rev-vdW-DF2 with HSE06 band edges gives Sn on In's site in InAl3P4 in P-43m (an ordered alloy, with the pure elements as reservoirs) (remark: not checked against measurements) an energy of defect formation with the Fermi level at the gap centre of 0.42 eV and a defect charge state q (EF at midgap) of 1 e.
rev-vdW-DF2 with HSE06 band edges predicts that the Ti interstitial (Ti_i) in rock-salt PbSe in Fm-3m (Δμi = 0 for all elements, relative to the elemental phases) (remark: a lower state may be missing; not checked against measurements) has an energy of defect formation with the Fermi level at the gap centre of -0.04 eV and a defect charge state q (EF at midgap) of 4 e.
rev-vdW-DF2 with HSE06 band edges gives Au replacing Ge (Au_Ge) in alpha-GeSe in Pnma (Δμi = 0 for all elements, relative to the elemental phases) (remark: not checked against measurements) an energy of defect formation with the Fermi level at the gap centre of 1.08 eV and a defect charge state q (EF at midgap) of -1 e.
r2SCAN+rVV10 with HSE06 band edges gives interstitial Ag in rhombohedral Bi2Te3 in R-3m (with the pure elements as reservoirs) (remark: a lower state may be missing; not checked against measurements) an energy of defect formation with the Fermi level at the gap centre of 0.31 eV and a defect charge state q (EF at midgap) of 1 e.
hybrid DFT (HSE06) gives interstitial N in orthorhombic Sb2Se3 in Pnma (with the pure elements as reservoirs) (remark: a lower state may be missing; not checked against measurements) an energy of defect formation with the Fermi level at the gap centre of 2.33 eV, a defect charge state q (EF at midgap) of -1 e, an energy of formation for net charge +3 with the electron chemical potential at the VBM of 1.52 eV, an energy of formation for net charge +1 with the electron chemical potential at the VBM of 2.18 eV, an energy of formation for net charge -1 with the electron chemical potential at the VBM of 3.05 eV and an energy of formation for net charge -3 with the electron chemical potential at the VBM of 5.20 eV.
hybrid DFT (HSE06) predicts that Ce replacing Hf (Ce_Hf) in ZrHfO4 in Cmmm (Δμi = 0 for all elements, relative to the elemental phases) (remark: a hybrid suits this metal reservoir poorly; not checked against measurements) has an energy of defect formation with the Fermi level at the gap centre of 0.42 eV, a defect charge state q (EF at midgap) of 0.00 e, an energy of formation for net charge 0 with the electron chemical potential at the VBM of 0.42 eV and an energy of formation for net charge -1 with the electron chemical potential at the VBM of 3.77 eV.
r2SCAN with HSE06 band edges gives Sb on Ga's site in luzonite Ga3AlAs4 in P-43m (an ordered alloy, with the pure elements as reservoirs) (remark: not checked against measurements) an energy of defect formation with the Fermi level at the gap centre of 2.53 eV and a defect charge state q (EF at midgap) of 1 e.
hybrid DFT (HSE06) predicts that Bi replacing Zn (Bi_Zn) in zinc-blende ZnS in F-43m (Δμi = 0 for all elements, relative to the elemental phases) (remark: not checked against measurements) has an energy of defect formation with the Fermi level at the gap centre of 3.16 eV, a defect charge state q (EF at midgap) of 1 e, an energy of formation for net charge +1 with the electron chemical potential at the VBM of 1.47 eV, an energy of formation for net charge 0 with the electron chemical potential at the VBM of 3.91 eV and an energy of formation for net charge -1 with the electron chemical potential at the VBM of 6.99 eV.
hybrid DFT (HSE06) gives Mo replacing Sb (Mo_Sb) in monoclinic BiSbTe3 in P2/m (ordered compound, μi set to the pure elements) (remark: an unsure finite-size correction; a hybrid suits this metal reservoir poorly; not checked against measurements) an energy of defect formation with the Fermi level at the gap centre of 0.17 eV, a defect charge state q (EF at midgap) of 0.00 e and an energy of formation for net charge 0 with the electron chemical potential at the VBM of 0.17 eV.
r2SCAN+rVV10 with HSE06 band edges gives Pd replacing Cd (Pd_Cd) in cubic CdMg3Te4 in P-43m (ordered compound, μi set to the pure elements) (remark: not checked against measurements) an energy of defect formation with the Fermi level at the gap centre of 2.18 eV and a defect charge state q (EF at midgap) of 0.00 e.
rev-vdW-DF2 with HSE06 band edges gives the Ar interstitial (Ar_i) in monoclinic WO3 in P21/c (Δμi = 0 for all elements, relative to the elemental phases) (remark: a lower state may be missing; not checked against measurements) an energy of defect formation with the Fermi level at the gap centre of 2.37 eV and a defect charge state q (EF at midgap) of 0.00 e.
rev-vdW-DF2 with HSE06 band edges predicts that Pd replacing Ti (Pd_Ti) in rhombohedral TiBaO3 (Δμi = 0 for all elements, relative to the elemental phases) (remark: not checked against measurements) has an energy of defect formation with the Fermi level at the gap centre of 8.74 eV and a defect charge state q (EF at midgap) of 0.00 e.
hybrid DFT (HSE06) gives Pt replacing In (Pt_In) in cubic AlIn3As4 in P-43m (ordered compound, μi set to the pure elements) (remark: a hybrid suits this metal reservoir poorly; not checked against measurements) an energy of defect formation with the Fermi level at the gap centre of 1.56 eV, a defect charge state q (EF at midgap) of 0.00 e, an energy of formation for net charge +1 with the electron chemical potential at the VBM of 1.34 eV, an energy of formation for net charge 0 with the electron chemical potential at the VBM of 1.56 eV and an energy of formation for net charge -1 with the electron chemical potential at the VBM of 2.19 eV.
hybrid DFT (HSE06) gives Co on Li's site in ferroelectric LiTaO3 in R3c (with the pure elements as reservoirs) (remark: a hybrid suits this metal reservoir poorly; not checked against measurements) an energy of defect formation with the Fermi level at the gap centre of 0.88 eV, a defect charge state q (EF at midgap) of 1 e, an energy of formation for net charge +4 with the electron chemical potential at the VBM of -5.10 eV, an energy of formation for net charge +3 with the electron chemical potential at the VBM of -4.69 eV, an energy of formation for net charge +2 with the electron chemical potential at the VBM of -3.74 eV and an energy of formation for net charge +1 with the electron chemical potential at the VBM of -1.83 eV.
r2SCAN+rVV10 with HSE06 band edges predicts that Ba replacing Mo (Ba_Mo) in 2H-MoTe2 (Δμi = 0 for all elements, relative to the elemental phases) (remark: not converged with the cell's size; not checked against measurements) has an energy of defect formation with the Fermi level at the gap centre of 2.01 eV and a defect charge state q (EF at midgap) of -1 e.
hybrid DFT (HSE06) gives Gd on Pb's site in galena (PbS) in Fm-3m (with the pure elements as reservoirs) (remark: the guest's 4f shell is frozen; not checked against measurements) an energy of defect formation with the Fermi level at the gap centre of -4.36 eV, a defect charge state q (EF at midgap) of 1 e and an energy of formation for net charge +1 with the electron chemical potential at the VBM of -4.76 eV.
r2SCAN with HSE06 band edges predicts that Ce on Al's site in Al7BN8 in Cm (an ordered alloy, on the 4b site with 4 N neighbours at a mean 1.90 Å, with the pure elements as reservoirs) (remark: not converged with the cell's size; not checked against measurements) has an energy of defect formation with the Fermi level at the gap centre of 2.18 eV and a defect charge state q (EF at midgap) of 1 e.
hybrid DFT (HSE06) gives interstitial Pt in FeSi-type RuSi in P213 (with the pure elements as reservoirs) (remark: an unsure finite-size correction; a lower state may be missing; a hybrid suits this metal reservoir poorly; not checked against measurements) an energy of defect formation with the Fermi level at the gap centre of 5.26 eV, a defect charge state q (EF at midgap) of -1 e, an energy of formation for net charge +1 with the electron chemical potential at the VBM of 5.14 eV, an energy of formation for net charge 0 with the electron chemical potential at the VBM of 5.27 eV, an energy of formation for net charge -1 with the electron chemical potential at the VBM of 5.63 eV and an energy of formation for net charge -2 with the electron chemical potential at the VBM of 6.10 eV.
r2SCAN with HSE06 band edges gives Br on N's site in ScAl7N8 in Cm (an ordered alloy, on the 2a site with 4 Al neighbours at a mean 1.94 Å, with the pure elements as reservoirs) (remark: not converged with the cell's size; not checked against measurements) an energy of defect formation with the Fermi level at the gap centre of 3.48 eV and a defect charge state q (EF at midgap) of 2 e.
hybrid DFT (HSE06) predicts that Ir replacing Ge (Ir_Ge) in triclinic Ge4SeS3 in P-1 (ordered alloy, Wyckoff site 2i with 2 S and 1 Se neighbors at an average distance of 2.48 Å, chemical potentials of the pure elements) (remark: a hybrid suits this metal reservoir poorly; not checked against measurements) has an energy of defect formation with the Fermi level at the gap centre of 0.59 eV, a defect charge state q (EF at midgap) of -1 e, an energy of formation for net charge +1 with the electron chemical potential at the VBM of -0.10 eV, an energy of formation for net charge 0 with the electron chemical potential at the VBM of 0.62 eV, an energy of formation for net charge -1 with the electron chemical potential at the VBM of 1.41 eV and an energy of formation for net charge -2 with the electron chemical potential at the VBM of 2.63 eV.
rev-vdW-DF2 with HSE06 band edges predicts that Sr on In's site in InAlP2 in P-4m2 (with the pure elements as reservoirs) (remark: not checked against measurements) has an energy of defect formation with the Fermi level at the gap centre of 0.23 eV and a defect charge state q (EF at midgap) of -1 e.
rev-vdW-DF2 with HSE06 band edges gives the Ag interstitial (Ag_i) in cuprite (Cu2O) (Δμi = 0 for all elements, relative to the elemental phases) (remark: a lower state may be missing; not checked against measurements) an energy of defect formation with the Fermi level at the gap centre of 2.51 eV and a defect charge state q (EF at midgap) of 1 e.
rev-vdW-DF2 with HSE06 band edges predicts that Fe replacing Ga (Fe_Ga) in cubic Al3GaP4 in P-43m (ordered compound, μi set to the pure elements) (remark: not checked against measurements) has an energy of defect formation with the Fermi level at the gap centre of 1.89 eV and a defect charge state q (EF at midgap) of 0.00 e.
hybrid DFT (HSE06) predicts that Re on Sn's site in Zn2SnO4 in P4122 (with the pure elements as reservoirs) (remark: a hybrid suits this metal reservoir poorly; not checked against measurements) has an energy of defect formation with the Fermi level at the gap centre of 0.35 eV, a defect charge state q (EF at midgap) of 2 e, an energy of formation for net charge +3 with the electron chemical potential at the VBM of -3.98 eV, an energy of formation for net charge +2 with the electron chemical potential at the VBM of -2.96 eV, an energy of formation for net charge +1 with the electron chemical potential at the VBM of -1.27 eV and an energy of formation for net charge 0 with the electron chemical potential at the VBM of 1.16 eV.